Si(SeO₃)₂ (P2₁/c, No. 14) | r²SCAN | mean on site force constant (Si): 454 N/m | mean on site force constant (Se): 533 N/m | mean on site force constant (O): 293 N/m
Ag₂GaBO₄ (I4̄, No. 82) | r²SCAN | mean on site force constant (Ag): 61 N/m | mean on site force constant (Ga): 348 N/m | mean on site force constant (B): 400 N/m | mean on site force constant (O): 277 N/m
Ca₂GeB₂O₇ (P4̄2₁m, No. 113) | r²SCAN | mean on site force constant (Ca): 147 N/m | mean on site force constant (Ge): 605 N/m | mean on site force constant (B): 453 N/m | mean on site force constant (O): 316 N/m
CdGe₂O₅ (P1̄, No. 2) | r²SCAN | mean on site force constant (Cd): 136 N/m | mean on site force constant (Ge): 491 N/m | mean on site force constant (O): 265 N/m